When bis(hexafluoroacetylacetonato)copper adsorbed on bare Cu(111) (coverage 0.67 per nm², intact) is calculated with rev-vdW-DF2 (remark: partly dissociated, with a bond stretched by over 18%), the shortest bond from adsorbate Cu to surface Cu is 2.43 Å.